## germanium-doped ZrO₂ in the polar Pca2_1 phase, Ge on 6.25% of cation sites, (111) thin film, in-plane biaxial strain +1%, one Zr₃₀Ge₂O₆₄ quasirandom supercell, homogeneous ferroelectric switching with the path passing through the tetragonal polymorph
HSE06 on r2SCAN+rVV10 geometries results
theoretical bandgap (at the transition state): 5.53 eV

## polar orthorhombic (Pca21) ZrO₂ with Ta on 6.25% of the cation sites and N on 3.12% of the anion sites, cell and ions relaxed to zero stress, single Zr₃₀Ta₂O₆₂N₂ SQS cell
HSE06 results
remark: not checked against measurements
theoretical bandgap (counting any defect levels): 4.89 eV

## rutile cell of 8 TiO₂ formula units with 2 Ti replaced with Ga and 1 O atom removed, (110) epilayer, +2% biaxial strain, most stable atomic arrangement identified, sp. gr. P1
DD-PBE0 on r2SCAN+rVV10 geometries results
remark: not checked against measurements; for one orientation of the dopants
theoretical bandgap: 3.64 eV

## monolayer of PtSe₂ stacked on an identically oriented HfS₂ monolayer in the AbC BcA arrangement, site order bottom to top, uppercase = anion, coherently strained layers
r2SCAN+rVV10 results
remark: not checked against measurements
theoretical bandgap: 0.82 eV

## wurtzite-type AlN with erbium substituted on 41.7% of the cation sites, 0 GPa, one Al₂₈Er₂₀N₄₈ quasirandom supercell, spatially uniform +P to −P switching through P6_3/mmc
HSE06 on r2SCAN+rVV10 geometries results
remark: 4f levels left out
theoretical bandgap (at the transition state): 2.37 eV

## cerium-doped ZrO₂ in the polar Pca2_1 phase, Ce on 6.25% of cation sites, (111) film under 0% biaxial strain, one quasirandom Zr₃₀Ce₂O₆₄ supercell, lowest of the unconstrained polarization-reversal paths found, 32 f.u. reversed
HSE06 on r2SCAN+rVV10 geometries results
theoretical bandgap (at the transition state): 4.09 eV

## rutile cell of 8 TiO₂ formula units with 1 Ti replaced with Mg and 2 H inserted interstitially, lowest-energy arrangement identified, zero stress, space group Cm (No. 8)
DD-PBE0 on r2SCAN+rVV10 geometries results
remark: not checked against measurements
theoretical bandgap: 3.84 eV

## perovskite CaHfO3, (001) film at -1% biaxial strain, space group P21/m
DD-PBE0 on r2SCAN+rVV10 geometries results
remark: not checked against measurements
theoretical bandgap: 6.69 eV

## 5-layer stack of BN in Ab Bc Cb Bc Cb stacking, sites labeled bottom to top, uppercase for anions and lowercase for cations
HSE06 on r2SCAN+rVV10 geometries results
remark: not checked against measurements
theoretical bandgap: 5.46 eV

## polar orthorhombic (Pca21) Hf0.5Zr0.5O2 with Gd on 12.5% of the cation sites and Nb on 12.5% of the cation sites, stress-free, one quasi-random Hf12Zr12Gd4Nb4O64 cell
HSE06 results
remark: not checked against measurements; 4f levels left out
theoretical bandgap (counting any defect levels): 4.71 eV

## lutetium- and fluorine-doped TiO₂ of the α-PbO₂ type (1 Lu in place of titanium and 1 F in place of oxygen in 8 formula units), lowest-energy configuration found, zero stress, space group P1
HSE06 on r2SCAN+rVV10 geometries results
remark: not checked against measurements; the α-PbO2-type cell's phonons weren't tested; 4f levels left out
theoretical bandgap: 4.35 eV

## anatase TiO2 with 2 Nd for Ti and 1 O vacancy in 16 formula units, lowest arrangement found, stress-free, space group P1
DD-PBE0 on r2SCAN+rVV10 geometries results
remark: not checked against measurements; 4f levels left out
theoretical bandgap: 3.71 eV

## planar-constrained hexagonal h-AlN with 8.33% of the cations replaced by Zn and 4.17% by V, cell and ions relaxed to zero stress, single Al₄₂Zn₄V₂N₄₈ SQS cell
HSE06 on r2SCAN+rVV10 geometries results
remark: this method missed its lab check
theoretical bandgap (counting any defect levels): 1.50 eV

## Li and Ti co-doped wurtzite AlN (2.08% and 4.17% of cation sites, respectively), cell and ions relaxed to zero stress, single Al₄₅Ti₂LiN₄₈ SQS cell
HSE06 results
remark: this method missed its lab check
theoretical bandgap (counting any defect levels): 3.79 eV

## perovskite-phase SrTiO₃ with Ba occupying 1 of the Sr sites in 4 formula units, (111)-oriented Pm film, misfit strain um = 0%
HSE06 on r2SCAN+rVV10 geometries results
remark: not checked against measurements; for one orientation of the dopants
theoretical bandgap: 3.51 eV

## Lu-doped anatase TiO₂ with 2 Lu substituting for Ti and 1 oxygen vacancy per 16 formula units, lowest-energy configuration found, zero stress, space group P1
HSE06 on r2SCAN+rVV10 geometries results
remark: not checked against measurements; 4f levels left out
theoretical bandgap: 3.81 eV